First-principles data

formula & symmetry & system & method & remark & result \\
\hline
BeHgS2 & I-42d & Be vacancy, under the most favorable growth conditions for the defect & r²SCAN with HSE06 band edges & further charges may be stable & formation energy E_f of the defect with charge +4 for a Fermi level at the top of the valence band -0.03 eV; formation energy E_f of the defect with charge +3 for a Fermi level at the top of the valence band 0.14 eV; formation energy E_f of the defect with charge +2 for a Fermi level at the top of the valence band 0.22 eV; formation energy E_f of the defect with charge +1 for a Fermi level at the top of the valence band 1.25 eV; formation energy E_f of the defect with charge 0 for a Fermi level at the top of the valence band 1.79 eV; formation energy E_f of the defect with charge -2 for a Fermi level at the top of the valence band 3.71 eV \\
Sc2S3 & C2/m & Hf on Sc's site, site 4g at 0 0.33 0, in the growth that favours it most & r²SCAN with HSE06 band edges & - & formation energy E_f of the defect with charge +1 for a Fermi level at the top of the valence band -1.87 eV; formation energy E_f of the defect with charge 0 for a Fermi level at the top of the valence band 0.03 eV \\
CuSrSeF & P4/nmm & Sr-on-Cu antisite, under the most favorable growth conditions for the defect & r²SCAN with HSE06 band edges & - & formation energy E_f of the defect with charge +1 for a Fermi level at the top of the valence band 2.75 eV \\
diopside (MgCaSi2O6) & C2/c & Al-for-Mg substitution, under the most favorable growth conditions for the defect & r²SCAN with HSE06 band edges & further charges may be stable & formation energy E_f of the defect with charge +1 for a Fermi level at the top of the valence band -4.09 eV; formation energy E_f of the defect with charge -1 for a Fermi level at the top of the valence band 7.83 eV \\
Sc2Se3 & Fddd & Sc interstitial, under the most favorable growth conditions for the defect & r²SCAN with HSE06 band edges & further charges may be stable & formation energy E_f of the defect with charge +3 for a Fermi level at the top of the valence band -3.60 eV; formation energy E_f of the defect with charge +2 for a Fermi level at the top of the valence band -2.28 eV; formation energy E_f of the defect with charge +1 for a Fermi level at the top of the valence band -0.88 eV; formation energy E_f of the defect with charge 0 for a Fermi level at the top of the valence band 0.56 eV \\
burpalite (ZrCaNa2Si2O7F2) & - & Si vacancy, 4e site at (0.35, 0.62, 0.83), most favorable growth conditions for the defect & r²SCAN with HSE06 band edges & further charges may be stable & formation energy E_f of the defect with charge -2 for a Fermi level at the top of the valence band 11.82 eV; formation energy E_f of the defect with charge -3 for a Fermi level at the top of the valence band 15.53 eV; formation energy E_f of the defect with charge -4 for a Fermi level at the top of the valence band 18.83 eV \\
Sn3SrS4 & Pm & F-for-S substitution, 1a site at x = 0.92, y = 0, z = 0.74, growth conditions giving the lowest defect formation energy & r²SCAN+rVV10 with HSE06 band edges & - & formation energy E_f of the defect with charge +1 for a Fermi level at the top of the valence band 0.89 eV; formation energy E_f of the defect with charge -1 for a Fermi level at the top of the valence band 2.49 eV \\
Cd2TeSe & P-4m2 & Se vacancy, in the growth that favours it most & r²SCAN+rVV10 with HSE06 band edges & further charges may be stable & formation energy E_f of the defect with charge +2 for a Fermi level at the top of the valence band -0.16 eV; formation energy E_f of the defect with charge +1 for a Fermi level at the top of the valence band 1.13 eV; formation energy E_f of the defect with charge 0 for a Fermi level at the top of the valence band 1.51 eV \\
tetragonal scheelite VBiO4 & - & Pb-for-Bi substitution, under the most favorable growth conditions for the defect & r²SCAN with HSE06 band edges & - & formation energy E_f of the defect with charge +1 for a Fermi level at the top of the valence band 0.21 eV; formation energy E_f of the defect with charge 0 for a Fermi level at the top of the valence band 1.26 eV; formation energy E_f of the defect with charge -1 for a Fermi level at the top of the valence band 2.06 eV \\
B4C & Cm & Al-for-C substitution, 2a site at x = 0.82, y = 0, z = 0.7, growth conditions giving the lowest defect formation energy & r²SCAN with HSE06 band edges & - & formation energy E_f of the defect with charge +1 for a Fermi level at the top of the valence band 0.43 eV; formation energy E_f of the defect with charge 0 for a Fermi level at the top of the valence band 2.59 eV \\
ZrBaO3 & R-3c & F-for-O substitution, under the most favorable growth conditions for the defect & r²SCAN with HSE06 band edges & further charges may be stable & formation energy E_f of the defect with charge +1 for a Fermi level at the top of the valence band -3.69 eV; formation energy E_f of the defect with charge 0 for a Fermi level at the top of the valence band 1.00 eV \\
GaIn2BiS6 & P2_1/m & N-for-S substitution, 2e site at (0.46, 0.25, 0.73), most favorable growth conditions for the defect & r²SCAN+rVV10 with HSE06 band edges & further charges may be stable & formation energy E_f of the defect with charge +3 for a Fermi level at the top of the valence band 1.82 eV; formation energy E_f of the defect with charge +1 for a Fermi level at the top of the valence band 2.90 eV; formation energy E_f of the defect with charge -1 for a Fermi level at the top of the valence band 3.81 eV \\
La6MoO12 & R-3 & interstitial Mo, in the growth that favours it most & r²SCAN with HSE06 band edges & further charges may be stable & formation energy E_f of the defect with charge +6 for a Fermi level at the top of the valence band -11.97 eV; formation energy E_f of the defect with charge +5 for a Fermi level at the top of the valence band -10.16 eV; formation energy E_f of the defect with charge +4 for a Fermi level at the top of the valence band -8.14 eV; formation energy E_f of the defect with charge +3 for a Fermi level at the top of the valence band -5.61 eV; formation energy E_f of the defect with charge +2 for a Fermi level at the top of the valence band -2.95 eV \\
HfKS2F & P2_1/m & Al-for-Hf substitution, under the most favorable growth conditions for the defect & r²SCAN with HSE06 band edges & further charges may be stable & formation energy E_f of the defect with charge +3 for a Fermi level at the top of the valence band -0.48 eV; formation energy E_f of the defect with charge +2 for a Fermi level at the top of the valence band 0.25 eV; formation energy E_f of the defect with charge +1 for a Fermi level at the top of the valence band 0.87 eV; formation energy E_f of the defect with charge 0 for a Fermi level at the top of the valence band 1.59 eV; formation energy E_f of the defect with charge -1 for a Fermi level at the top of the valence band 2.56 eV \\
CuCaAs & P6_3/mmc & O-for-As substitution, under the most favorable growth conditions for the defect & r²SCAN with HSE06 band edges & further charges may be stable & formation energy E_f of the defect with charge +1 for a Fermi level at the top of the valence band 3.86 eV; formation energy E_f of the defect with charge 0 for a Fermi level at the top of the valence band 3.97 eV; formation energy E_f of the defect with charge -1 for a Fermi level at the top of the valence band 4.06 eV \\
AlCuBr4 & P-42c & Si-for-Al substitution, chemical potentials set by the host's decomposition products & r²SCAN+rVV10 with HSE06 band edges & - & formation energy E_f of the defect with charge +1 for a Fermi level at the top of the valence band 0.05 eV; formation energy E_f of the defect with charge 0 for a Fermi level at the top of the valence band 2.18 eV; formation energy E_f of the defect with charge -1 for a Fermi level at the top of the valence band 4.50 eV \\